Computed values

At the PBE level, iron palladium bismuth arsenide (Fe₃Pd₂BiAs) [Fd3̄m] shows a V/N of 16 Å³/atom.